Computed values

Task: estimate the CCSD(T)//ωB97X-D3(BJ) result for the gas-phase dissociative ionization e⁻ + SiEt(OMe)2 → Si(OMe)2 + C2H5⁺ + 2 e⁻ (remark: not checked against measurements).
Answer: thermochemical threshold energy at 0 K 9.59 eV

Task: estimate the PBE0-D3(BJ)//ωB97X-D3(BJ) result for the gas-phase dissociative ionization e⁻ + Ru(OH)3 → Ru(OH)2 + OH⁺ + 2 e⁻ (remark: not checked against measurements).
Answer: thermochemical threshold energy at 0 K 15.92 eV

Q: What does ωB97M-V//ωB97X-D3(BJ) give for the gas-phase dissociative electron attachment e⁻ + BMe2(PH3) → BMe(PH3) + CH3⁻ (remark: not checked against measurements; a ground state's spin is unsure)?
A: The thermochemical threshold energy at 0 K is 3.93 eV.

Q: What does r2SCAN-D4//ωB97X-D3(BJ) give for the gas-phase EI fragmentation pathway NbO(OH)2 + e⁻ → [NbO(OH)]⁺ + OH + 2e⁻ (remark: not checked against measurements)?
A: The thermochemical threshold energy at 0 K is 12.59 eV.

Task: estimate the ωB97M-V//ωB97X-D3(BJ) result for the gas-phase dissociative ionization e⁻ + GeHMeCl2 → GeHCl2 + CH3⁺ + 2 e⁻ (remark: not checked against measurements).
Answer: thermochemical threshold energy at 0 K 13.10 eV

Task: estimate the CCSD(T)//ωB97X-D3(BJ) result for the TeBr2 + Br⁻ channel of DEA to gaseous TeBr3 (remark: not checked against measurements).
Answer: thermochemical threshold energy at 0 K -2.28 eV

Task: estimate the B2GP-PLYP-D3(BJ)//ωB97X-D3(BJ) result for the gas-phase ion-pair dissociation e⁻ + AlOF → AlF⁺ + O⁻ + e⁻ (remark: not checked against measurements).
Answer: thermochemical threshold energy at 0 K 12.38 eV

Q: What does B2GP-PLYP-D3(BJ)//ωB97X-D3(BJ) give for the gas-phase ion-pair formation e⁻ + GaHI → GaI⁺ + H⁻ + e⁻ (remark: not checked against measurements)?
A: The thermochemical threshold energy at 0 K is 9.49 eV.

Q: What does r2SCAN-D4//ωB97X-D3(BJ) give for the gas-phase dissociative electron attachment e⁻ + GeMe3(OCH2CF3) → GeMe2(OCH2CF3)⁻ + CH3 (remark: not checked against measurements)?
A: The thermochemical threshold energy at 0 K is 1.29 eV.

Task: estimate the PBE0-D3(BJ)//ωB97X-D3(BJ) result for the gas-phase dissociative electron attachment e⁻ + FeCp(SiH3)(CO) → Fe(SiH3)(CO) + Cp⁻ (remark: not checked against measurements).
Answer: thermochemical threshold energy at 0 K 1.31 eV

Task: estimate the ωB97M-V//ωB97X-D3(BJ) result for the reaction RhBr2(g) + e⁻ → RhBr⁺(g) + Br(g) + 2e⁻ (remark: not checked against measurements; includes a large, rough spin-orbit shift).
Answer: thermochemical threshold energy at 0 K 11.16 eV

Q: What does ωB97M-V//ωB97X-D3(BJ) give for the gas-phase dissociative ionization e⁻ + SnH3(NHtBu) → SnH3⁺ + NHtBu + 2 e⁻ (remark: not checked against measurements)?
A: The thermochemical threshold energy at 0 K is 10.44 eV.

Q: What does r2SCAN-D4//ωB97X-D3(BJ) give for the gas-phase dissociative electron attachment e⁻ + Mo(PhEt)2 → Mo(PhEt)⁻ + PhEt (PhEt: ethylbenzene) (remark: not checked against measurements)?
A: The thermochemical threshold energy at 0 K is 3.05 eV.

Q: What does B2GP-PLYP-D3(BJ)//ωB97X-D3(BJ) give for the gas-phase dissociative electron attachment e⁻ + RuMeCl2 → RuMeCl + Cl⁻ (remark: not checked against measurements; a ground state's spin is unsure)?
A: The thermochemical threshold energy at 0 K is 0.13 eV.

Q: What does CCSD(T)//ωB97X-D3(BJ) give for the gas-phase ion-pair dissociation e⁻ + CHF2I → CHF2⁺ + I⁻ + e⁻ (remark: not checked against measurements)?
A: The thermochemical threshold energy at 0 K is 7.93 eV.

Task: estimate the PBE0-D3(BJ)//ωB97X-D3(BJ) result for the gas-phase reaction e + CH2FCN → CN⁺ + CH2F + 2e (parent molecule: fluoroacetonitrile).
Answer: thermochemical threshold energy at 0 K 18.96 eV

Q: What does CCSD(T)//ωB97X-D3(BJ) give for the gas-phase dissociative ionization e⁻ + AlCl2(OEt) → AlCl2 + OEt⁺ (rearranged) + 2 e⁻ (remark: not checked against measurements)?
A: The thermochemical threshold energy at 0 K is 11.25 eV.

Q: What does r2SCAN-D4//ωB97X-D3(BJ) give for the gas-phase dissociative ionization e⁻ + WMe → W + CH3⁺ + 2 e⁻ (remark: not checked against measurements; a ground state's spin is unsure)?
A: The thermochemical threshold energy at 0 K is 12.70 eV.

Q: What does ωB97M-V//ωB97X-D3(BJ) give for the dissociative (e,2e) reaction of gas-phase MoFCl3 leading to neutral MoCl3 and the F⁺ ion (remark: not checked against measurements)?
A: The thermochemical threshold energy at 0 K is 22.00 eV.

Task: estimate the B2GP-PLYP-D3(BJ)//ωB97X-D3(BJ) result for the reaction YBr2(g) + e⁻ → YBr⁺(g) + Br(g) + 2e⁻ (remark: not checked against measurements).
Answer: thermochemical threshold energy at 0 K 10.84 eV

Q: What does B2GP-PLYP-D3(BJ)//ωB97X-D3(BJ) give for the gas-phase DEA pathway of W(CO)5 with W(CO)4⁻ as the ionic fragment and CO as the neutral fragment (remark: not checked against measurements)?
A: The thermochemical threshold energy at 0 K is 0.01 eV.

Task: estimate the ωB97M-V//ωB97X-D3(BJ) result for the gas-phase dissociative ionization e⁻ + AlMe(NEtMe) → Al(NEtMe)⁺ + CH3 + 2 e⁻ (remark: not checked against measurements).
Answer: thermochemical threshold energy at 0 K 9.15 eV

Task: estimate the ωB97M-V//ωB97X-D3(BJ) result for the gas-phase dissociative electron attachment e⁻ + HfF(NMe2)3 → HfF(NMe2)2 + NMe2⁻ (remark: not checked against measurements).
Answer: thermochemical threshold energy at 0 K 3.65 eV

Q: What does CCSD(T)//ωB97X-D3(BJ) give for the reaction InF2I(g) + e⁻ → InFI⁺(g) + F(g) + 2e⁻ (remark: not checked against measurements)?
A: The thermochemical threshold energy at 0 K is 12.51 eV.

Q: What does r2SCAN-D4//ωB97X-D3(BJ) give for the gas-phase dissociative electron attachment e⁻ + TeCl(SH) → TeCl⁻ + SH (remark: not checked against measurements)?
A: The thermochemical threshold energy at 0 K is -0.01 eV.

Q: What does r2SCAN-D4//ωB97X-D3(BJ) give for the gas-phase ion-pair formation e⁻ + MoCpMe2 → MoCpMe⁺ + CH3⁻ + e⁻ (remark: not checked against measurements; a ground state's spin is unsure)?
A: The thermochemical threshold energy at 0 K is 8.43 eV.

Q: What does r2SCAN-D4//ωB97X-D3(BJ) give for the gas-phase dissociative ionization e⁻ + InCl2(NMe3) → InCl(NMe3) + Cl⁺ + 2 e⁻ (remark: not checked against measurements)?
A: The thermochemical threshold energy at 0 K is 15.60 eV.

Task: estimate the CCSD(T)//ωB97X-D3(BJ) result for the gas-phase dissociative ionization e⁻ + TiCl(NMe2) → Ti(NMe2) + Cl⁺ + 2 e⁻ (remark: not checked against measurements; a ground state's spin is unsure).
Answer: thermochemical threshold energy at 0 K 18.14 eV

Task: estimate the PBE0-D3(BJ)//ωB97X-D3(BJ) result for the gas-phase dissociative electron attachment e⁻ + AuCl(PMe3) → Au(PMe3) + Cl⁻ (remark: not checked against measurements).
Answer: thermochemical threshold energy at 0 K 1.12 eV

Q: What does CCSD(T)//ωB97X-D3(BJ) give for the gas-phase dissociative ionization e⁻ + GaMe2(nPr) → GaMe(nPr) + CH3⁺ + 2 e⁻ (remark: not checked against measurements)?
A: The thermochemical threshold energy at 0 K is 13.07 eV.

Task: estimate the CCSD(T)//ωB97X-D3(BJ) result for the gas-phase dissociative ionization e⁻ + CoCl2(PH3) → CoCl(PH3)⁺ + Cl + 2 e⁻ (remark: not checked against measurements).
Answer: thermochemical threshold energy at 0 K 11.10 eV

Q: What does B2GP-PLYP-D3(BJ)//ωB97X-D3(BJ) give for the gas-phase ion-pair formation e⁻ + Ta(NEt2)2 → Ta(NEt2)⁻ + NEt2⁺ (rearranged) + e⁻ (remark: not checked against measurements)?
A: The thermochemical threshold energy at 0 K is 9.12 eV.